{"compound": "CsAgHfF6", "space_group": "P312", "system": "shear strain of +6.75% between the [1-100] and [11-20] directions", "method": "HSE06", "remark": "without LO-TO splitting", "highest zone-center phonon [cm-1]": 576}
{"compound": "PdCu4Sn", "space_group": "F-43m", "method": "PET-OMAD-S (machine-learned potential)", "volume [Å³/atom]": 13.4}
{"compound": "Cd3ZnS2Te2", "space_group": "P3m1", "method": "r2SCANh", "theoretical band gap [eV]": 1.05}
{"compound": "InAl5P6", "space_group": "C222", "method": "PET-OMAD-S (machine-learned potential)", "volume [Å³/atom]": 21.2}
{"compound": "RbKLi2Te2", "space_group": "P4mm", "method": "PET-OMat-S+D3(BJ) (machine-learned potential)", "bulk modulus [GPa]": 22}
{"compound": "Cs3KAu2AsP", "space_group": "Pm", "system": "-1% biaxial strain in the (001) plane", "method": "DD-r2SCANH", "theoretical band gap [eV]": 1.74}
{"compound": "Pd4SnBi", "space_group": "F-43m", "method": "HSE06", "theoretical band gap [eV]": 0.00}
{"compound": "BaMgS2O8", "space_group": "R-3", "system": "+2.4% (10-10) biaxial strain, out-of-plane dimension fixed", "method": "r²SCAN", "remark": "without LO-TO splitting", "highest zone-center phonon [cm-1]": 1155}